DFT results

Task: estimate the r²SCAN+rVV10 result for ScHgCsSe3 in Cmcm.
Answer: static dielectric constant 24.8